Computed values

With r2SCAN+rVV10, we obtain for Rb3Ce3TiTe8 in R-3m a magnitude of the Ti quadrupole coupling constant of 2.51 MHz and a maximum titanium nuclear quadrupole resonance (NQR) frequency of 0.537 MHz.
Calculations on Rb2TiW3O12 in C2, No. 5 with r²SCAN yield a magnitude of the Ti quadrupole coupling constant of 6.13 MHz and a maximum titanium nuclear quadrupole resonance (NQR) frequency of 1.28 MHz.
With r2SCAN+rVV10, we obtain for K2AuNbSe4 in Fddd, No. 70 a magnitude of the Nb quadrupole coupling constant of 19.1 MHz, a maximum niobium nuclear quadrupole resonance (NQR) frequency of 3.18 MHz, a V_zz(Se) of 17.0 ×10²¹ V/m² and a selenium electric field gradient (EFG) asymmetry parameter of 0.37.
Calculations on Sr2Ni2Rh in Immm, No. 71 with r²SCAN yield a magnitude of the Ni quadrupole coupling constant of 11.1 MHz, a maximum nickel nuclear quadrupole resonance (NQR) frequency of 6.03 MHz, a V_zz(Rh) of 3.49 ×10²¹ V/m² and a rhodium electric field gradient (EFG) asymmetry parameter of 0.50.
Calculations on Cs3RbZn2Cl8 in P-3m1 with r2SCAN+rVV10 yield a magnitude of the Zn quadrupole coupling constant of 10.5 MHz and a maximum zinc nuclear quadrupole resonance (NQR) frequency of 3.15 MHz.
With r²SCAN, we obtain for ZnZr2F11 in C2/c a magnitude of the Zr quadrupole coupling constant of 39.1 MHz and a maximum zirconium nuclear quadrupole resonance (NQR) frequency of 11.5 MHz.
Calculations on LiSrSeCl in R-3m, No. 166 with r2SCAN+rVV10 yield a magnitude of the Cl quadrupole coupling constant of 1.58 MHz and a maximum chlorine nuclear quadrupole resonance (NQR) frequency of 0.790 MHz.
Calculations on Cs2CoTeO6 in C2/m with r2SCAN+U yield a magnitude of the Co quadrupole coupling constant of 121 MHz, a maximum cobalt nuclear quadrupole resonance (NQR) frequency of 23.5 MHz, a V_zz(Te) of -5.94 ×10²¹ V/m² and a tellurium electric field gradient (EFG) asymmetry parameter of 0.02.
Calculations on Na2Cu2B12O21 in C2/c, No. 15 with r2SCAN+U yield a magnitude of the Cu quadrupole coupling constant of 87.7 MHz and a maximum copper nuclear quadrupole resonance (NQR) frequency of 43.9 MHz.
Calculations on ScInTeO6 in P-31c, No. 163 with r²SCAN yield a magnitude of the O quadrupole coupling constant of 7.19 MHz and a maximum oxygen nuclear quadrupole resonance (NQR) frequency of 2.04 MHz.
Calculations on K2CaCuCl5 in Cmc21 with r2SCAN+rVV10 yield a magnitude of the Cu quadrupole coupling constant of 47.1 MHz and a maximum copper nuclear quadrupole resonance (NQR) frequency of 23.8 MHz.
Calculations on La2NiCuC in P4/mmm, No. 123 with r²SCAN yield a magnitude of the Ni quadrupole coupling constant of 24.5 MHz, a maximum nickel nuclear quadrupole resonance (NQR) frequency of 12.3 MHz, a V_zz(Cu) of -1.07 ×10²¹ V/m², a copper electric field gradient (EFG) asymmetry parameter of 0.00, a magnitude of the Cu quadrupole coupling constant of 5.69 MHz and a maximum copper nuclear quadrupole resonance (NQR) frequency of 2.84 MHz.